{"formula": "manganese on Al sites in the Al3Sc(111) / N-terminated WC-type TaN(0001) coincidence interface", "case": "one solute atom per 0.87 nm², matched at 1:4 surface cells, rotated by 0°, TaN strained by -1.6% and -1.6%", "xc": "r²SCAN", "remark": "not checked against measurements; an idealized interface, with no sites tried inside the TaN; the conductor would break within itself first; the fracture surfaces are metastable", "segregation energy at the TaN fracture surface relative to substitutional solute in bulk Al3Sc (negative if favourable) [eV]": -0.85}